Simulation summary

[Zr(P₂O₇)(H₂O)₆] in aqueous solution, square antiprismatic, singlet, ligand bound by 2 phosphoryl O; ligand, in any protonation state: pyrophosphate / B3LYP-D4/C-PCM with no outer waters / shortest bond length from Zr to the ligand's phosphoryl O: 2.053 Å / longest bond length from Zr to the ligand's phosphoryl O: 2.058 Å / shortest bond length from Zr to water: 2.264 Å / longest bond length from Zr to water: 2.312 Å